DFT results

Calculations on tetragonal FeCu$_2$Cl$_4$ in I$\bar{4}$2m, No. 121 with r2SCAN yield a hole mass (harmonic mean over directions) of 2.896 m_e, a highest zone-centre vibration of the computed cell of 323.0 cm⁻¹ and a largest spin moment on one atom of 3.435 μB.